Computed values

| Formula | System | Theory | Remark | Thermochemical threshold energy at 0 K [eV] |
|---|---|---|---|---|
| gas-phase dissociative ionization e⁻ + InMe2(NEt2) → InMe2 + NEt2⁺ (rearranged) + 2 e⁻ | - | r2SCAN-D4//ωB97X-D3(BJ) | not checked against measurements | 7.64 |
| gas-phase dissociative ionization e⁻ + Ga(OEt) → Ga⁺ + OEt + 2 e⁻ | - | CCSD(T)//ωB97X-D3(BJ) | not checked against measurements; a structure keeps a stray imaginary mode | 10.11 |
| gas-phase electron–TiHCl collision process yielding the TiH⁺ fragment ion, a neutral Cl atom and 2 free electrons | - | ωB97M-V//ωB97X-D3(BJ) | not checked against measurements | 11.40 |
| gas-phase ion-pair formation e⁻ + Mn(MeCp)(CO)2 → Mn(MeCp)(CO)⁻ + CO⁺ + e⁻ | - | r2SCAN-D4//ωB97X-D3(BJ) | not checked against measurements; a ground state's spin is unsure | 14.71 |
| the gas-phase ion-pair formation e⁻ + PFCl2 → PCl2⁺ + F⁻ + e⁻ | - | ωB97M-V//ωB97X-D3(BJ) | not checked against measurements | 10.22 |
| Cl⁻ + Zn(OAc)⁺ ion-pair channel of gas-phase ZnCl(OAc) under electron impact | - | ωB97M-V//ωB97X-D3(BJ) | not checked against measurements | 8.82 |
| the gas-phase dissociative electron attachment e⁻ + Co(CO)2(NO)(PH3) → Co(CO)2(PH3)⁻ + NO | - | ωB97M-V//ωB97X-D3(BJ) | not checked against measurements; the double hybrid and the other functionals disagree; spin-contaminated | 0.95 |
| dissociative electron attachment to gas-phase SiF(NH2)3 yielding Si(NH2)3⁻ + F | - | r2SCAN-D4//ωB97X-D3(BJ) | not checked against measurements | 6.31 |
| gas-phase dissociative ionization e⁻ + ZnMe(dmp) → Zn(dmp) + CH3⁺ + 2 e⁻ | dmp: 3-dimethylaminopropyl | B2GP-PLYP-D3(BJ)//ωB97X-D3(BJ) | not checked against measurements | 12.89 |
| the gas-phase dissociative ionization e⁻ + ReF3 → ReF2 + F⁺ + 2 e⁻ | - | B2GP-PLYP-D3(BJ)//ωB97X-D3(BJ) | not checked against measurements | 22.07 |
| the gas-phase dissociative electron attachment e⁻ + MoF2Cl → MoFCl⁻ + F | - | CCSD(T)//ωB97X-D3(BJ) | not checked against measurements | 3.35 |
| gas-phase dissociative ionization e⁻ + TaMe3 → TaMe2⁺ + CH3 + 2 e⁻ | - | PBE0-D3(BJ)//ωB97X-D3(BJ) | not checked against measurements; a ground state's spin is unsure | 9.57 |